Computed values

tetragonal Ba2SnTiO6 in No. 123, biaxial ε∥ = +4.5%, (001) plane by PBE -> strain normal to the (001) plane -2.702 %
tetragonal GeSi2 in No. 119, biaxial ε∥ = -0.5%, (001) plane by PBEsol -> strain normal to the (001) plane 0.395 %
tetragonal LaFe2P2 in No. 139, biaxial ε∥ = +0.8%, (001) plane by PBE -> strain normal to the (001) plane -1.125 %
tetragonal Mn3Co2Ni in No. 123, biaxial ε∥ = -1.6%, (001) plane by PBE -> strain normal to the (001) plane 1.717 %
tetragonal HfZrSiGeO8 in No. 119, biaxial ε∥ = +3.6%, (001) plane by PBE -> strain normal to the (001) plane -2.004 %
tetragonal CsLiSnN2 in No. 115, biaxial ε∥ = +0.5%, (001) plane by PBEsol -> strain normal to the (001) plane -0.323 %
tetragonal ScGeSbTe4 in No. 119, biaxial ε∥ = -1.5%, (001) plane by PBE -> strain normal to the (001) plane 0.236 %
tetragonal FeNiN in No. 123, biaxial ε∥ = +0.5%, (001) plane by PBE -> strain normal to the (001) plane -0.238 %